First-principles data

| Compound | Case | Functional | Remark | Infrared intensity per cell, sum of the two in-plane polarizations [km/mol] |
|---|---|---|---|---|
| α-cristobalite SiO2(101) with a single-silanol density of 4.9 nm⁻² | band of the Hf-O stretch of OH bonded to Hf (mixed with the bend of OH bonded to Hf; the lower in wavenumber of 2 such; one mode per cell) at the reacting site before the step Hf-O-H* + SiMe3(NMe2) → Hf-O-SiMe3* + HNMe2 (earlier: HfCl4 binds at O-H and loses Cl as HCl, then H2O replaces the grafted group's Cl with OH, releasing HCl (three times)), in-plane cell area of 1.6 nm² | DFT-PBEsol | not checked against measurements; less sure, as it couples to atoms that were held; rough, from few k-points | 120 |